First-principles data

We ran r2SCAN+rVV10 on triclinic C16H15ClN2O (P-1, triclinic) and found that its hole effective mass along the b axis is 1.2 m_0 and its valence-band hole effective mass at an angle of 6° to the reciprocal axis a* is 37 m_0.

When Ra2AlAmO5 (P21) is calculated with r2SCAN, the hole effective mass along the b axis is 45 m_0.